| Crystal | Symmetry | Case | Theory | Cleavage energy [J/m²] |
|---|---|---|---|---|
| ReMo3TaS10 | Cm | 2D sheet, 1 layer | PET-MAD-S 1.6+D3(BJ) (machine-learned potential) | 0.5 |
| C3NH5Br | P-1 | 2D sheet, 1 layer | rVV10 | 0.3 |
| Y2OBr2 | C2/m | 2D sheet, 2 layers | r²SCAN+D3(BJ) | 0.2 |
| NbTlOBr4 | C2 | 2D sheet, 1 layer | rVV10 | 0.3 |
| tetragonal antiperovskite Li2HOCl | - | 2D sheet, 5 layers | DFT (LDA) | 2.1 |
| Sn4TiS9Se | Cm | 2D sheet, 2 layers | r²SCAN+D3(BJ) | 0.3 |
| TiSTe | R-3m | 2D sheet, 1 layer | r²SCAN+D3(BJ) | 0.4 |
| GeSeTe | Pmm2 | 2D sheet, 3 layers | r²SCAN+D3(BJ) | 0.4 |
| MoVPtSe6 | Cm | 2D sheet, 2 layers | r²SCAN+rVV10+SOC | 0.5 |
| TeO3 | C2/m | sheet, 1 layer | HSE06+D3 | 0.2 |
| zinc perrhenate | P-3m1 | 2D sheet, 1 layer | SevenNet-l3i5+D3(BJ) (machine-learned potential) | 0.4 |
| PtSn2Se6 | R-3 | 2D sheet, 2 layers | rev-vdW-DF2 | 0.3 |
| SnGeTe3 | P-31m | 2D sheet, 3 layers | DFT (LDA) | 0.3 |
| ScOI | C2/m | sheet, 1 layer | PET-OMat-S+D3(BJ) (machine-learned potential) | 0.3 |
| ZnSnS2 | P6_3mc | 2D sheet, 1 layer | r²SCAN+rVV10 | 0.6 |
| ZrSnS2Se2 | C2/m | sheet, 1 layer | HSE06+D3 | 0.2 |